Relaxed structures from a DFT study of interstitial C in a stack of amorphous Al2O3 between Ru(0001) electrodes

They can include metastable forms and reference structures, such as a clean host or a free molecule. Learned potentials proposed many of the starting structures, and made any amorphous part.

A periodic cell (Al56CO84Ru75), relaxed in r2SCAN:
216
Lattice="9.7515 0 0 0.3751 9.7442 0 0.039 -0.5959 27.3026" pbc="T T T"
Ru 3.342 0.369 0.029
Ru 8.577 1.665 0.013
Ru 1.436 2.323 0.039
Ru 4.018 2.921 0.026
Ru 9.358 4.226 0.008
Ru 2.153 4.959 0.049
Ru 0.341 6.8 0.029
Ru 2.956 7.523 0.001
Ru 5.533 8.175 0.04
Ru 5.963 0.995 0.063
Ru 8.186 3.168 2.041
Ru 6.322 5.12 2.022
Ru 7.073 7.721 2.049
Ru 7.452 0.568 2.078
Ru 0.314 1.208 2.064
Ru 2.94 1.877 2.122
Ru 5.561 2.541 2.079
Ru 1.042 3.809 2.132
Ru 3.688 4.459 2.092
Ru 8.949 5.766 2.08
Ru 1.814 6.427 2.078
Ru 4.434 7.05 2.067
Ru 9.704 8.364 2.055
Ru 2.562 9.03 2.057
Ru 5.19 9.661 2.073
Ru 3.31 0.354 4.225
Ru 5.95 1.017 4.222
Ru 8.57 1.662 4.199
Ru 4.073 2.956 4.223
Ru 6.696 3.605 4.202
Ru 9.308 4.252 4.226
Ru 2.194 4.899 4.232
Ru 4.832 5.556 4.206
Ru 7.438 6.203 4.188
Ru 0.304 6.856 4.214
Ru 2.951 7.516 4.181
Ru 5.569 8.152 4.205
Ru 8.207 8.802 4.202
Ru 1.071 9.451 4.234
Ru 1.443 2.29 4.255
Ru 4.821 -0.076 6.32
Ru 6.319 5.102 6.324
Ru 1.807 6.434 6.327
Ru 9.693 8.366 6.32
Ru 7.442 0.577 6.37
Ru 0.308 1.21 6.415
Ru 2.938 1.859 6.412
Ru 5.59 2.513 6.356
Ru 8.199 3.168 6.378
Ru 1.05 3.814 6.39
Ru 3.692 4.469 6.357
Ru 8.937 5.759 6.37
Ru 4.446 7.056 6.37
Ru 7.061 7.692 6.364
Ru 2.559 9.02 6.385
Ru 5.906 0.964 8.416
Ru 8.54 1.632 8.449
Ru 4.07 2.976 8.402
Ru 6.667 3.608 8.409
Ru 2.226 4.932 8.423
Ru 4.825 5.586 8.402
Ru 7.415 6.188 8.416
Ru 2.964 7.437 8.389
Ru 5.557 8.154 8.438
Ru 8.165 8.78 8.44
Ru 3.308 0.329 8.459
Ru 1.467 2.284 8.477
Ru 9.321 4.276 8.466
Ru 0.346 6.73 8.471
Ru 1.157 9.489 8.493
C 9.741 8.306 9.504
O 4.772 -0.07 9.932
O 6.238 3.489 10.299
O 8.501 1.307 10.512
Al 2.677 4.035 10.68
Al 7.893 7.314 10.805
O 1.54 2.543 11.056
O 8.94 4.253 11.108
Al 9.511 2.553 11.153
Al 7.124 4.51 11.363
O 7.247 8.846 11.397
O 6.613 6.199 11.618
Al 5.219 -0.034 11.68
O 3.994 3.674 11.888
Al 7.836 0.541 11.991
O 1.876 5.081 11.96
Al 9.914 5.269 12.223
O 9.094 6.822 12.171
O 3.862 1.038 12.406
O 6.27 1.266 12.381
Al 2.31 1.815 12.47
O 9.12 2.008 12.816
Al 5.348 2.748 12.753
O 4.915 8.471 12.801
O 6.908 3.716 12.919
Al 5.704 6.883 13.002
O 1.581 0.387 13.219
Al 3.114 4.602 13.248
O 8.973 9.297 13.309
O 4.293 5.972 13.476
Al 3.259 -0.273 13.675
O 2.361 2.958 13.785
O 9.475 4.541 13.803
Al 8.746 7.625 13.751
Al 9.716 0.709 14.044
Al 8.18 3.252 14.167
O 7.046 7.231 14.226
O 4.844 3.234 14.415
O 2.342 5.274 14.748
O 10.009 7.044 14.894
O 3.225 8.203 14.96
O 8.526 1.679 15.124
Al 0.633 5.267 15.149
O 3.687 0.759 15.171
Al 3.331 2.528 15.24
Al 3.631 6.428 15.199
O 0.533 -0.102 15.57
O 7.346 4.055 15.6
O 5.267 5.976 15.835
Al 5.557 4.171 15.888
Al 6.644 7.327 16.004
Al 1.244 7.953 16.096
O 1.876 2.342 16.416
O 7.948 8.673 16.423
Al 3.856 9.24 16.373
Al 7.74 0.724 16.47
O 3.965 3.577 16.622
O 9.785 4.788 16.643
O 6.224 1.432 16.842
O 2.574 6.811 16.758
Al 0.883 1.016 16.881
O 5.302 8.375 16.873
Al 8.135 4.615 17.154
O 7.519 6.373 17.343
O 2.134 -0.164 17.588
O 0.468 8.029 17.714
O 9.077 1.206 17.762
Al 2.685 3.11 17.811
O 6.183 4.008 17.812
Al 8.524 7.697 18.102
Al 5.639 2.297 18.169
Al 2.986 6.27 18.351
Al 5.649 7.901 18.541
O 4.73 6.377 18.61
O 3.91 1.984 18.652
O 8.634 3.962 18.836
O 2.556 4.652 18.819
O 1.249 2.571 18.999
O 7.229 8.59 19.02
Al 1.536 8.758 18.976
Al 9.221 2.279 19.218
Al 5.632 5.007 19.166
O 6.623 1.685 19.612
O 2.551 7.44 19.576
O 4.91 8.93 19.736
O 9.049 6.81 19.765
Al 1.668 3.886 20.142
O 10.051 9.173 20.145
Al 8.518 5.151 20.233
O 6.756 5.871 20.179
Al 6.136 0.022 20.267
Al 3.424 1.473 20.265
O 5.028 3.853 20.281
O 2.249 0.164 20.478
Al 3.584 8.244 20.815
Al 6.261 2.888 20.937
O 9.421 1.833 21.037
Al 8.9 8.078 21.058
O 2.697 2.88 21.154
O 7.781 3.816 21.2
O 0.532 4.765 21.161
O 4.822 1.024 21.295
Al 0.717 0.376 21.549
O 7.269 -0.418 21.57
O 4.884 7.308 21.807
Al 6.303 6.224 21.854
O 7.963 6.787 22.291
O 2.592 8.069 22.313
Al 8.423 2.611 22.365
O 6.498 2.372 22.607
O 9.891 8.802 22.577
Al 2.65 2.724 22.889
O 1.649 1.275 23.017
Al 0.598 4.798 22.95
Al 5.029 0.939 23.063
O 5.953 5.062 23.138
Al 7.948 -0.162 23.333
Al 4.125 7.742 23.405
O 4.211 2.434 23.589
O 9.112 3.763 23.57
O 2.144 4.239 23.586
Al 1.451 7.769 23.643
O 3.783 -0.225 23.724
O 8.667 1.393 23.703
O 0.404 6.344 23.732
Al 5.658 3.449 23.887
O 6.289 0.211 23.964
Al 8.464 6.702 24.008
O 2.967 6.759 24.366
O 5.624 7.43 24.377
Al 2.278 0.398 24.451
O 8.276 8.307 24.666
Al 5.93 5.792 24.885
Al 8.559 2.683 25.001
Al 2.884 5.122 25.037
O 1.513 8.939 24.964
O 4.63 4.597 25.11
O 6.81 3.037 25.15
O 7.652 5.7 25.15
Al 6.549 8.737 25.203
O 2.821 1.324 25.831
Ru 1.12 8.838 27.232
Ru 6.725 2.99 27.266
Ru 4.818 4.919 27.297
Ru 7.534 5.639 27.283
Ru 8.262 8.245 27.288

A periodic cell (Al56CO84Ru75), relaxed in r2SCAN:
216
Lattice="9.7515 0 0 0.3751 9.7442 0 0.039 -0.5959 27.3026" pbc="T T T"
Ru 3.407 0.408 0.012
Ru 6.02 1.041 0.047
Ru 8.637 1.706 0.004
Ru 1.49 2.366 0.023
Ru 4.076 2.959 0.013
Ru 9.413 4.264 -0.002
Ru 2.206 4.991 0.047
Ru 0.395 6.84 0.011
Ru 5.584 8.213 0.034
Ru 8.246 3.209 2.034
Ru 6.383 5.168 2.013
Ru 7.136 7.762 2.032
Ru 9.757 8.408 2.049
Ru 2.62 9.068 2.031
Ru 4.878 -0.039 2.06
Ru 7.519 0.607 2.066
Ru 0.372 1.249 2.052
Ru 3.004 1.925 2.107
Ru 5.616 2.584 2.073
Ru 1.101 3.849 2.125
Ru 3.749 4.5 2.086
Ru 9.008 5.814 2.059
Ru 1.873 6.472 2.065
Ru 4.489 7.091 2.056
Ru 3.38 0.408 4.194
Ru 6.011 1.065 4.201
Ru 8.639 1.7 4.207
Ru 1.521 2.345 4.227
Ru 4.138 3.001 4.219
Ru 6.752 3.653 4.185
Ru 9.37 4.314 4.202
Ru 2.264 4.949 4.221
Ru 4.892 5.604 4.198
Ru 7.504 6.251 4.2
Ru 0.368 6.898 4.2
Ru 3.012 7.565 4.172
Ru 5.63 8.196 4.189
Ru 8.269 8.844 4.206
Ru 1.137 9.494 4.22
Ru 4.883 -0.024 6.311
Ru 7.499 0.62 6.335
Ru 5.668 2.554 6.343
Ru 8.273 3.24 6.296
Ru 6.397 5.156 6.335
Ru 9.017 5.824 6.348
Ru 1.884 6.486 6.316
Ru 7.11 7.736 6.31
Ru 2.658 9.068 6.302
Ru 0.39 1.269 6.355
Ru 3.012 1.919 6.406
Ru 1.122 3.861 6.376
Ru 3.769 4.526 6.358
Ru 4.508 7.106 6.361
Ru 9.766 8.412 6.357
Ru 3.384 0.383 8.424
Ru 5.945 1.022 8.415
Ru 1.529 2.363 8.449
Ru 4.186 3.031 8.416
Ru 6.747 3.636 8.377
Ru 9.389 4.321 8.434
Ru 2.269 4.972 8.411
Ru 4.902 5.646 8.396
Ru 7.536 6.296 8.418
Ru 0.41 6.867 8.409
Ru 2.984 7.523 8.378
Ru 5.612 8.218 8.426
Ru 1.141 9.482 8.442
Ru 8.695 1.747 8.461
Ru 8.331 8.818 8.459
C 9.003 0.197 9.701
O 4.793 -0.054 9.935
O 6.05 3.553 10.212
Al 2.567 3.997 10.678
Al 7.734 7.255 10.837
O 9.105 0.413 11.006
Al 9.398 2.382 10.996
O 1.449 2.51 11.078
O 8.819 4.154 11.116
Al 7.01 4.453 11.341
O 6.49 6.141 11.627
O 7.152 8.758 11.554
Al 5.14 -0.075 11.693
O 3.879 3.628 11.899
O 1.77 5.049 11.958
Al 7.748 0.395 12.238
Al 9.796 5.181 12.201
O 9.007 6.772 12.17
O 6.209 1.25 12.315
O 3.802 1.023 12.441
Al 2.24 1.806 12.48
O 8.888 1.946 12.76
Al 5.231 2.695 12.762
O 4.807 8.437 12.814
O 6.774 3.683 12.902
Al 5.61 6.844 13.017
O 1.499 0.382 13.24
Al 3.003 4.582 13.246
O 4.202 5.929 13.493
O 8.863 9.218 13.544
Al 3.546 9.442 13.701
O 2.28 2.929 13.812
O 9.386 4.483 13.798
Al 8.665 7.516 13.79
Al 9.661 0.677 14.096
Al 8.077 3.21 14.131
O 6.957 7.16 14.245
O 4.78 3.159 14.434
O 2.26 5.238 14.764
O 9.938 6.969 14.923
O 3.133 8.162 14.979
O 8.494 1.671 15.138
O 3.616 0.713 15.192
Al 0.552 5.191 15.151
Al 3.556 6.38 15.218
Al 3.266 2.49 15.259
O 0.497 -0.136 15.61
O 7.271 4.022 15.577
O 5.193 5.937 15.85
Al 5.492 4.131 15.882
Al 6.573 7.278 16.023
Al 1.192 7.898 16.092
O 1.833 2.302 16.441
O 7.889 8.629 16.446
Al 3.787 9.195 16.395
Al 7.705 0.684 16.481
O 3.909 3.553 16.629
O 9.713 4.705 16.643
O 2.531 6.774 16.784
Al 0.844 0.981 16.922
O 6.191 1.4 16.85
O 5.241 8.341 16.886
Al 8.061 4.557 17.151
O 7.465 6.327 17.35
O 2.093 -0.195 17.63
O 0.42 7.978 17.712
O 9.03 1.168 17.778
Al 2.649 3.076 17.827
O 6.153 3.98 17.804
Al 8.472 7.657 18.099
Al 5.618 2.27 18.182
Al 2.964 6.233 18.372
O 4.705 6.354 18.636
Al 5.604 7.89 18.558
O 3.886 1.954 18.658
O 8.588 3.933 18.844
O 2.525 4.618 18.832
O 1.207 2.537 19.008
O 7.194 8.557 19.032
Al 1.485 8.692 18.968
Al 9.169 2.25 19.229
Al 5.624 4.983 19.168
O 6.637 1.662 19.609
O 2.529 7.415 19.591
O 4.882 8.933 19.75
O 9.028 6.794 19.769
Al 1.635 3.848 20.149
Al 8.499 5.129 20.234
O 6.741 5.848 20.187
O 10.043 9.161 20.151
Al 6.13 0.003 20.272
Al 3.422 1.449 20.279
O 5.026 3.81 20.264
O 2.253 0.15 20.541
Al 3.559 8.233 20.828
Al 6.252 2.853 20.945
O 9.404 1.818 21.049
Al 8.896 8.063 21.065
O 2.688 2.863 21.155
O 7.766 3.801 21.21
O 0.516 4.75 21.163
O 4.847 1.039 21.293
O 7.266 -0.43 21.576
Al 0.709 0.377 21.557
O 4.884 7.303 21.806
Al 6.302 6.223 21.858
O 7.968 6.78 22.29
O 2.592 8.018 22.332
Al 8.421 2.611 22.376
O 6.501 2.362 22.623
O 9.896 8.801 22.584
Al 2.653 2.726 22.89
Al 0.605 4.8 22.95
O 1.643 1.286 23.035
Al 5.04 0.941 23.066
O 5.959 5.058 23.138
Al 7.952 -0.16 23.336
Al 4.13 7.735 23.409
O 4.217 2.437 23.587
O 9.126 3.761 23.574
O 2.16 4.253 23.575
O 3.785 -0.226 23.702
O 8.672 1.392 23.712
O 0.415 6.343 23.739
Al 1.455 7.771 23.664
Al 5.666 3.448 23.892
O 6.295 0.211 23.976
Al 8.474 6.704 24.003
O 2.984 6.774 24.417
O 5.643 7.43 24.36
Al 2.295 0.41 24.453
O 8.29 8.307 24.665
Al 5.944 5.795 24.882
Al 8.577 2.684 25.005
Al 2.899 5.118 25.036
O 1.526 8.955 24.971
O 4.646 4.598 25.112
O 7.665 5.702 25.143
O 6.829 3.049 25.151
Al 6.563 8.728 25.204
O 2.869 1.341 25.819
Ru 1.169 8.872 27.217
Ru 6.774 3.029 27.263
Ru 4.87 4.955 27.291
Ru 7.588 5.68 27.271
Ru 3.051 6.967 27.283
Ru 8.317 8.284 27.27

A periodic cell (Al56CO84Ru75), relaxed in r2SCAN:
216
Lattice="9.7515 0 0 0.3751 9.7442 0 0.039 -0.5959 27.3026" pbc="T T T"
Ru 3.324 0.455 0.006
Ru 5.934 1.083 0.034
Ru 1.413 2.415 0.018
Ru 9.336 4.316 0.003
Ru 2.124 5.044 0.032
Ru 0.32 6.897 0.018
Ru 5.506 8.259 0.029
Ru 4.79 0.013 2.049
Ru 7.428 0.666 2.046
Ru 0.289 1.305 2.043
Ru 8.166 3.254 2.03
Ru 6.296 5.223 2.011
Ru 7.049 7.814 2.031
Ru 9.683 8.459 2.04
Ru 2.537 9.121 2.03
Ru 2.917 1.976 2.091
Ru 5.528 2.631 2.058
Ru 1.016 3.9 2.117
Ru 3.665 4.55 2.074
Ru 8.92 5.863 2.056
Ru 1.792 6.529 2.066
Ru 4.401 7.144 2.057
Ru 3.281 0.458 4.197
Ru 5.924 1.119 4.198
Ru 8.545 1.762 4.192
Ru 1.419 2.397 4.232
Ru 4.044 3.055 4.2
Ru 6.664 3.707 4.156
Ru 9.276 4.352 4.193
Ru 2.168 5.001 4.189
Ru 4.801 5.654 4.19
Ru 7.411 6.308 4.19
Ru 0.278 6.967 4.191
Ru 2.917 7.622 4.19
Ru 5.543 8.247 4.181
Ru 8.172 8.914 4.158
Ru 1.044 9.55 4.205
Ru 4.779 0.026 6.303
Ru 7.405 0.695 6.342
Ru 5.555 2.62 6.315
Ru 3.653 4.574 6.334
Ru 6.288 5.206 6.319
Ru 8.924 5.856 6.278
Ru 1.78 6.529 6.322
Ru 4.422 7.16 6.34
Ru 7.039 7.823 6.343
Ru 9.666 8.475 6.345
Ru 0.275 1.333 6.364
Ru 2.92 1.963 6.375
Ru 8.176 3.283 6.38
Ru 1.003 3.934 6.379
Ru 2.532 9.128 6.366
Ru 3.296 0.434 8.427
Ru 5.853 1.078 8.393
Ru 8.562 1.73 8.432
Ru 1.432 2.42 8.433
Ru 4.036 3.085 8.374
Ru 6.611 3.663 8.377
Ru 2.23 5.011 8.405
Ru 4.772 5.665 8.386
Ru 7.288 6.346 8.384
Ru 0.372 7.063 8.426
Ru 2.886 7.556 8.39
Ru 5.543 8.259 8.404
Ru 8.16 8.922 8.366
Ru 1.073 9.553 8.401
Ru 9.309 4.325 8.504
C 8.862 6.046 9.46
O 4.793 -0.036 9.926
O 6.333 3.398 10.284
O 8.707 1.04 10.457
Al 2.742 3.939 10.674
Al 7.947 7.077 10.963
O 1.628 2.437 11.06
Al 9.598 2.391 11.119
O 8.96 4.048 11.269
O 7.385 8.708 11.285
Al 7.166 4.318 11.456
Al 5.324 -0.142 11.627
O 6.659 6.026 11.7
O 4.042 3.56 11.909
Al 7.962 0.4 11.973
O 1.914 4.965 11.969
O 6.386 1.12 12.328
Al 9.956 5.102 12.294
O 9.147 6.671 12.303
O 4.004 1.001 12.484
Al 2.402 1.731 12.478
O 5.001 8.378 12.74
O 9.187 1.813 12.776
Al 5.351 2.54 12.795
O 6.919 3.525 12.993
Al 5.73 6.77 13.034
O 1.689 0.275 13.202
Al 3.154 4.495 13.259
O 9.036 9.15 13.327
O 4.322 5.867 13.49
Al 3.746 9.383 13.686
O 2.398 2.859 13.805
Al 8.777 7.509 13.843
O 9.529 4.381 13.884
Al 9.795 0.577 14.024
Al 8.208 3.129 14.221
O 7.06 7.147 14.263
O 4.878 3.113 14.451
O 2.377 5.179 14.771
O 3.387 8.103 14.931
O 10.021 6.916 14.977
O 8.59 1.559 15.124
O 3.722 0.675 15.207
Al 0.679 5.142 15.209
Al 3.666 6.339 15.204
Al 3.36 2.439 15.27
O 0.609 -0.218 15.564
O 7.385 3.956 15.644
Al 5.585 4.077 15.91
O 5.295 5.885 15.856
Al 6.654 7.247 16.04
Al 1.205 7.851 16.17
O 1.892 2.273 16.426
O 7.983 8.598 16.436
Al 3.875 9.133 16.381
Al 7.769 0.648 16.486
O 3.981 3.508 16.64
O 9.827 4.705 16.714
O 2.593 6.779 16.761
Al 0.915 0.931 16.87
O 6.264 1.378 16.856
O 5.338 8.303 16.903
Al 8.16 4.545 17.19
O 7.546 6.304 17.371
O 2.159 -0.232 17.602
O 9.113 1.135 17.765
Al 2.69 3.057 17.822
O 6.191 3.947 17.835
O 0.474 7.979 17.774
Al 5.648 2.235 18.178
Al 8.531 7.635 18.151
Al 2.988 6.232 18.366
O 4.73 6.327 18.621
Al 5.663 7.842 18.575
O 3.919 1.937 18.664
O 2.558 4.612 18.818
O 8.637 3.898 18.867
O 1.263 2.529 19.01
O 7.239 8.546 19.045
Al 1.556 8.74 19.017
Al 9.245 2.22 19.223
Al 5.63 4.956 19.176
O 6.617 1.641 19.63
O 2.555 7.397 19.595
O 4.913 8.887 19.744
O 9.049 6.767 19.795
Al 1.666 3.855 20.145
O 6.751 5.838 20.182
O 10.046 9.135 20.168
Al 6.128 -0.015 20.288
Al 3.418 1.445 20.276
O 5.023 3.817 20.302
Al 8.518 5.108 20.251
O 2.237 0.133 20.455
Al 3.586 8.214 20.822
Al 6.265 2.858 20.944
O 9.421 1.8 21.043
Al 8.893 8.048 21.081
O 2.696 2.854 21.159
O 7.774 3.792 21.22
O 0.53 4.732 21.166
O 4.805 0.975 21.309
O 7.261 -0.445 21.59
Al 0.719 0.342 21.565
O 4.869 7.278 21.81
Al 6.297 6.204 21.857
O 7.956 6.768 22.297
O 2.585 8.087 22.317
Al 8.427 2.587 22.372
O 6.489 2.343 22.612
O 9.881 8.782 22.596
Al 2.645 2.711 22.893
O 1.649 1.256 23.009
Al 0.594 4.784 22.956
Al 5.027 0.929 23.074
O 5.954 5.044 23.135
Al 7.941 -0.173 23.348
Al 4.121 7.741 23.408
O 4.207 2.426 23.588
O 9.112 3.746 23.574
O 2.143 4.232 23.581
O 3.782 -0.232 23.746
O 8.667 1.379 23.709
O 0.4 6.334 23.73
Al 1.447 7.762 23.65
Al 5.65 3.441 23.882
O 6.287 0.209 23.982
Al 8.462 6.697 24.014
O 5.63 7.419 24.349
O 2.958 6.76 24.357
Al 2.273 0.399 24.456
O 8.268 8.299 24.678
Al 5.923 5.786 24.878
Al 8.551 2.671 25.006
Al 2.876 5.123 25.031
O 1.504 8.943 24.965
O 6.806 3.052 25.143
O 4.618 4.6 25.1
O 7.643 5.702 25.154
Al 6.531 8.723 25.205
O 2.788 1.388 25.802
Ru 1.094 8.913 27.209
Ru 8.6 1.16 27.294
Ru 4.03 2.415 27.3
Ru 6.703 3.07 27.256
Ru 4.797 5.002 27.281
Ru 7.515 5.718 27.277
Ru 2.974 7.012 27.287
Ru 8.241 8.334 27.26

A periodic cell (Al56CO84Ru75), relaxed in r2SCAN:
216
Lattice="9.7515 0 0 0.3751 9.7442 0 0.039 -0.5959 27.3026" pbc="T T T"
Ru 3.324 0.41 0.027
Ru 8.559 1.701 0.012
Ru 1.417 2.366 0.04
Ru 3.995 2.961 0.028
Ru 9.337 4.267 0.011
Ru 2.129 5.004 0.048
Ru 0.32 6.846 0.036
Ru 2.935 7.559 0.005
Ru 5.509 8.213 0.047
Ru 5.937 1.032 0.066
Ru 8.163 3.209 2.039
Ru 6.302 5.167 2.024
Ru 4.791 -0.041 2.081
Ru 7.433 0.607 2.078
Ru 0.292 1.249 2.058
Ru 2.922 1.921 2.12
Ru 5.539 2.586 2.079
Ru 1.02 3.853 2.134
Ru 3.665 4.5 2.099
Ru 8.924 5.812 2.079
Ru 1.795 6.479 2.085
Ru 4.405 7.093 2.071
Ru 7.054 7.764 2.051
Ru 9.682 8.405 2.07
Ru 2.538 9.067 2.06
Ru 3.282 0.4 4.223
Ru 5.929 1.061 4.219
Ru 8.548 1.702 4.204
Ru 1.424 2.341 4.237
Ru 4.051 2.999 4.222
Ru 6.673 3.654 4.2
Ru 9.285 4.292 4.217
Ru 2.165 4.952 4.229
Ru 4.805 5.598 4.199
Ru 7.414 6.247 4.214
Ru 0.281 6.906 4.238
Ru 2.92 7.566 4.223
Ru 5.552 8.191 4.201
Ru 8.185 8.845 4.213
Ru 1.046 9.49 4.243
Ru 4.788 -0.039 6.318
Ru 5.57 2.565 6.345
Ru 6.289 5.154 6.34
Ru 8.914 5.792 6.344
Ru 1.777 6.477 6.343
Ru 4.435 7.092 6.326
Ru 7.417 0.629 6.355
Ru 0.284 1.273 6.359
Ru 2.916 1.912 6.384
Ru 8.179 3.214 6.382
Ru 1.026 3.863 6.387
Ru 3.667 4.525 6.356
Ru 7.038 7.747 6.38
Ru 9.672 8.408 6.39
Ru 2.531 9.076 6.407
Ru 3.337 0.412 8.436
Ru 5.879 1.001 8.394
Ru 8.548 1.631 8.428
Ru 1.456 2.331 8.444
Ru 4.042 3.028 8.382
Ru 6.647 3.649 8.407
Ru 2.208 4.937 8.421
Ru 4.766 5.617 8.4
Ru 7.423 6.244 8.418
Ru 5.509 8.207 8.418
Ru 8.134 8.835 8.407
Ru 9.312 4.322 8.455
Ru 2.955 7.488 8.503
Ru 1.076 9.557 8.523
Ru 9.954 6.85 8.572
C 1.424 7.944 9.552
O 4.784 -0.033 9.937
O 6.29 3.405 10.297
O 8.658 1.137 10.473
Al 2.717 3.986 10.67
Al 7.872 7.188 10.811
O 1.59 2.495 11.054
Al 9.561 2.48 11.117
O 8.953 4.175 11.116
O 7.331 8.794 11.303
Al 7.136 4.419 11.389
O 6.619 6.114 11.64
Al 5.287 -0.074 11.65
O 4.02 3.624 11.894
O 1.896 5.029 11.947
Al 7.916 0.473 11.971
Al 9.934 5.199 12.215
O 9.105 6.752 12.167
O 6.351 1.195 12.354
O 3.959 1.048 12.454
Al 2.371 1.789 12.472
O 9.149 1.927 12.78
Al 5.35 2.638 12.769
O 4.971 8.439 12.76
O 6.918 3.628 12.938
Al 5.717 6.833 13.008
O 1.649 0.347 13.203
Al 3.132 4.563 13.241
O 9.026 9.225 13.294
O 4.309 5.926 13.473
Al 8.765 7.563 13.744
Al 3.704 9.439 13.677
O 2.386 2.924 13.793
O 9.497 4.475 13.801
Al 9.766 0.649 14.022
Al 8.196 3.194 14.173
O 7.062 7.196 14.225
O 4.874 3.17 14.43
O 2.359 5.243 14.744
O 10.01 6.985 14.901
O 3.325 8.16 14.929
O 8.566 1.621 15.108
Al 0.652 5.208 15.145
O 3.708 0.725 15.189
Al 3.653 6.392 15.19
Al 3.353 2.492 15.251
O 0.579 -0.16 15.557
O 7.373 4.009 15.607
O 5.289 5.938 15.831
Al 5.579 4.13 15.89
Al 6.659 7.296 16.009
Al 1.204 7.897 16.122
O 1.889 2.312 16.416
O 7.968 8.644 16.425
Al 3.863 9.186 16.37
Al 7.76 0.694 16.469
O 3.974 3.557 16.623
O 9.81 4.751 16.648
O 2.583 6.81 16.748
O 6.253 1.417 16.841
Al 0.906 0.975 16.867
O 5.323 8.346 16.88
Al 8.156 4.585 17.157
O 7.541 6.343 17.344
O 2.148 -0.192 17.595
O 0.469 8.004 17.737
O 9.102 1.176 17.754
Al 2.691 3.09 17.81
O 6.194 3.984 17.813
Al 8.525 7.67 18.125
Al 5.649 2.273 18.169
Al 2.988 6.258 18.347
O 4.732 6.356 18.605
Al 5.652 7.88 18.551
O 3.918 1.967 18.651
O 8.646 3.939 18.84
O 2.555 4.641 18.811
O 1.262 2.555 19.002
O 7.232 8.57 19.028
Al 1.546 8.751 18.989
Al 9.238 2.255 19.214
Al 5.635 4.986 19.162
O 6.624 1.665 19.616
O 2.557 7.424 19.579
O 4.912 8.912 19.741
O 9.047 6.793 19.778
Al 1.67 3.878 20.14
Al 8.518 5.131 20.236
O 6.753 5.857 20.179
O 10.052 9.157 20.153
Al 6.133 0.007 20.273
Al 3.422 1.467 20.265
O 5.028 3.836 20.278
O 2.247 0.154 20.471
Al 3.584 8.233 20.819
Al 6.259 2.871 20.937
O 9.422 1.82 21.036
Al 8.898 8.067 21.069
O 2.699 2.875 21.154
O 7.777 3.803 21.2
O 0.531 4.752 21.161
O 4.819 1.012 21.297
O 7.266 -0.428 21.577
Al 0.719 0.364 21.554
O 4.878 7.3 21.813
Al 6.299 6.217 21.855
O 7.958 6.781 22.295
O 2.587 8.074 22.315
Al 8.424 2.603 22.365
O 6.493 2.366 22.61
O 9.886 8.798 22.584
Al 2.647 2.723 22.889
O 1.646 1.273 23.014
Al 0.594 4.796 22.952
Al 5.026 0.938 23.067
O 5.951 5.06 23.141
Al 7.943 -0.164 23.34
Al 4.12 7.745 23.411
O 4.208 2.434 23.589
O 9.108 3.761 23.57
O 2.14 4.239 23.585
Al 1.446 7.77 23.648
O 3.778 -0.222 23.732
O 8.664 1.392 23.706
O 0.399 6.343 23.733
Al 5.652 3.45 23.887
O 6.285 0.212 23.971
Al 8.458 6.702 24.013
O 2.959 6.764 24.369
O 5.619 7.432 24.379
Al 2.271 0.405 24.455
O 8.27 8.306 24.67
Al 5.92 5.794 24.89
Al 8.552 2.683 25.003
Al 2.875 5.126 25.038
O 1.505 8.946 24.966
O 4.618 4.601 25.109
O 6.804 3.046 25.153
O 7.642 5.706 25.157
Al 6.542 8.738 25.21
O 2.798 1.354 25.826
Ru 1.096 8.873 27.229
Ru 6.706 3.031 27.268
Ru 4.8 4.962 27.297
Ru 7.519 5.674 27.29
Ru 8.244 8.285 27.287
